First-principles data

Within HSE06, MgHF in I2_12_12_1 is found to have a calculated bandgap energy of 6.19 eV.
TiNbCr4 in F-43m was studied in MS-B86bl, where its calculated bandgap energy equals 0.00 eV.